compound  theory  remark  surface reaction energy ΔE, each adsorbate in its own cell [eV]
cyclo[C(CH2CH3)(O)CHCHCHCH]* → CH3CH2C(O)CHCHCHCH* on Ru(0001)  rev-vdW-DF2  not checked against measurements  -0.58